First-principles data

## rhombohedral ordered Cd0.5Zn0.5S (R3m)
r2SCAN results
lattice constant a: 3.968 Å
lattice constant c: 19.71 Å
density: 4.484 g/cm³
mean distance to the nearest neighbour: 2.385 Å
shortest distance from Zn to its first shell of neighbours: 2.319 Å
longest distance from Zn to its first shell of neighbours: 2.398 Å